Simulation summary

SrAuAl in Pnma, orthorhombic by DFT (PBEsol) -> DOS within ~0.4 eV of EF 0.486 states/eV per atom
A15 Ti3Pt, iron replacing titanium, 1 of 24 replaced by SOGGA -> DOS within ~0.4 eV of EF 1.105 states/eV per atom, spin polarization P close to the Fermi level 0.18 %, total magnetic moment per cell 0.453 Bohr magnetons, maximum site-projected spin moment 1.020 Bohr magnetons
Ta3Pt in Pm-3n, cubic by DFT (r2SCAN) -> DOS within ~0.4 eV of EF 0.941 states/eV per atom
RhPd3 in I4/mmm, Pt substituting for Pd (site 1 of 2), 1 in 24 by DFT (PBEsol) -> DOS within ~0.4 eV of EF 1.632 states/eV per atom, spin polarization P close to the Fermi level -1.67 %, total magnetic moment per cell 5.279 Bohr magnetons, maximum site-projected spin moment 0.363 Bohr magnetons
SrPd2In in Pmmn, orthorhombic by DFT (r2SCAN) -> DOS within ~0.4 eV of EF 0.366 states/eV per atom
ZrW2 in P6_3/mmc, hexagonal by DFT (PBEsol) -> DOS within ~0.4 eV of EF 0.584 states/eV per atom
La2Sc2In2O in I4/mmm, Pb substituting for In, 1 in 10 by DFT-LDA -> DOS within ~0.4 eV of EF 0.704 states/eV per atom
Y4CuSn8 in Pmm2, orthorhombic by r2SCAN+D3(BJ) (remark: doubtful) -> DOS within ~0.4 eV of EF 0.344 states/eV per atom
Sc2Pd3Al in P-3m1, trigonal, cadmium replacing aluminum, 1 of 8 replaced by HSE12s -> DOS within ~0.4 eV of EF 0.439 states/eV per atom
In3S4 in I4_1/amd, tetragonal, tungsten replacing indium (6-fold site), 1 of 12 replaced by N12 -> DOS within ~0.4 eV of EF 0.299 states/eV per atom
Pd4Cu3Sn2 in C2/m, neutral Sn-on-Cu antisite (next to 8 Pd and 4 Sn), 36-atom cell by DFT (r2SCAN) -> DOS within ~0.4 eV of EF 0.344 states/eV per atom
Cr2AlB2 in Cmmm, V substituting for Cr, 10% V by DFT-LDA -> DOS within ~0.4 eV of EF 0.624 states/eV per atom
Y2BiO2 in I4/mmm, tetragonal, indium replacing bismuth, 11.1% In doping by DFT (r2SCAN) (remark: doubtful) -> DOS within ~0.4 eV of EF 0.149 states/eV per atom
Pd4GaAl3 in R3, rhombohedral, neutral gallium antisite on the palladium site (13-fold site), 32-site supercell by r2SCAN+rVV10+SOC -> DOS within ~0.4 eV of EF 0.170 states/eV per atom
inverse Heusler Mn2CoGe, copper replacing cobalt, 1 of 8 replaced by DFT (PBEsol) (remark: doubtful) -> DOS within ~0.4 eV of EF 0.818 states/eV per atom, spin polarization P close to the Fermi level 51.16 %, total magnetic moment per cell 22 Bohr magnetons, maximum site-projected spin moment 2.671 Bohr magnetons
NbMnRh6 in P4/mmm, tetragonal, neutral rhodium monovacancy (site 2 of 2), 32-site supercell by r2SCAN+rVV10 -> DOS within ~0.4 eV of EF 0.906 states/eV per atom, spin polarization P close to the Fermi level 9.85 %, total magnetic moment per cell 15.24 Bohr magnetons, maximum site-projected spin moment 4.016 Bohr magnetons